Compound, System, Theory, Remark, Result
aqueous cleavage of the Ti-N bond of Ti(OOH)(OH)2-NHTi(OH)3 (a cluster model of titanium nitride in peroxide) by HF2⁻, "extra explicit waters: 3, etchant: 1 M, path: new group binds to the metal first", ωB97M-V/C-PCM//B3LYP-D4, "this method missed its lab check; the change with temperature is unreliable; a structure keeps a stray imaginary mode; rough, as its top isn't a saddle; the metal has fewer neighbors than in many solids, so may react far more easily than its film; the metal may hold too few waters; ωB97M-V's barriers on metals are below measured ones; forms with a further bridge, which can be much lower, were left out", log10 of the pseudo-first-order Eyring rate constant per bond in s⁻¹ at 80 °C and 1 mol/L etchant 10.4
"cleavage of the boron–nitrogen bond of B(OH)₂-NHBH₂, a cluster model of BN, by water in aqueous solution", "associative pathway in pure water, 3 extra explicit H2O", PBE0-D3(BJ)/SMD//B3LYP-D4, this method missed its lab check; a lower path may exist, lg(k/s⁻¹) per bond from Eyring theory in pure H2O at 25 °C -3.7